Calculated properties

Calculations on ScZnAlGe<sub>2</sub> (P3m1) with r2SCAN yield an interband ε2 (3 eV) of 22 and an interband ε2 (5 eV) of 11.
Calculations on Y<sub>2</sub>RuGeSi (C2/m) with HSE06 yield a calculated band gap of 0.00 eV.